Computed values

PET-OMAD-S (machine-learned potential) run on trigonal ZrHfMo (space group P3m1) (remark: without LO-TO splitting) finished: maximum zone-center phonon frequency (no LO-TO splitting) = 169 cm^-1
DFT-r2SCAN run on cubic AgCuSb (space group F-43m) finished: length of lattice vector a = 6.160 Å, mass per unit volume = 8.332 g/cm³, mean nearest-neighbour distance = 2.667 Å, average distance d_avg from Sb to the 4 nearest atoms = 2.667 Å
BLYP+U+SOC run on tetragonal MgCu2SiTe4 (space group I-42m) finished: calculated smallest valence-to-conduction band gap at the same k-point = 0.770 eV
PBEsol on HSE06 bands + spin-orbit coupling run on cubic HfAuAl (space group F-43m), +1% (001) biaxial strain (remark: doubtful) finished: isotropically averaged hole mobility (T = 300 K) = 42.91 cm2/V·s, mean μp within the strained plane at T = 300 K = 40.15 cm2/V·s, hole mobility μh normal to the plane of strain at 300 K = 48.42 cm2/V·s
AM05 run on tetragonal copper zinc tin sulphide (space group I-42m) finished: total energy with respect to the I-4 structure = 2.74 meV per atom
AM05 run on zinc-blende aluminium antimonide, shear strain of +1.5% between the [110] and [001] directions finished: calculated band-gap energy = 1.16 eV; vs lab value: unstrained AlSb (F-43m): band gap 1.58 eV (indirect)
EAM (force field) run on PtAg3 (space group P4/mmm) finished: volume = 16.1 Å³ per atom
SevenNet-l3i5 (machine-learned potential) run on hexagonal Ni6AgSb (space group P-6m2) finished: Voigt–Reuss–Hill shear modulus = 53.82 GPa, VRH Young's modulus = 146.7 GPa, C11 = 245.7 GPa, C12 = 146.6 GPa, C13 = 134.7 GPa, C33 = 282.2 GPa
DFT-PBEsol run on rhombohedral ordered IrBiSe0.25S0.75 (space group R3) finished: average electron effective mass = 0.39 m0
DFT-r2SCAN run on tetragonal KHg2GaTe4 (space group I-42m) finished: mass per unit volume = 5.959 g/cm³, mean nearest-neighbour distance = 2.778 Å, length of lattice vector a = 7.473 Å, lattice parameter c = 10.18 Å, avg. NN distance at the K site (4 neighbors) = 3.384 Å
r²SCAN+D3(BJ)+SOC run on InAlP2 (space group R3m) finished: volume = 22.7 Å³ per atom
PET-MAD-S 1.6 (machine-learned potential) run on monoclinic Li2ThGeSe4 (space group P2/m) (remark: without LO-TO splitting) finished: maximum zone-center phonon frequency (no LO-TO splitting) = 265 cm^-1
MACE-MPA-0 (machine-learned potential) run on MgHg4O5 (space group I-4) (remark: doubtful: the cell is unstable against strain in DFT) finished: C44 = 22.60 GPa, Poisson's ratio (Voigt–Reuss–Hill average) = 0.426, isotropic aggregate VP = 3.564 km/s, transverse elastic wave velocity in the polycrystal = 1.280 km/s, elastic-constant Debye temperature TD = 168.1 K
optB88-vdW run on tetragonal HfZrPdZn (space group P4mm) finished: volume = 18.6 Å³ per atom
MN15 run on alpha-anhydrous magnesium sulfate finished: calculated band-gap energy = 9.54 eV
DFT-PBEsol run on LuInB2O6 (space group R-3) finished: average electron effective mass = 0.55 m0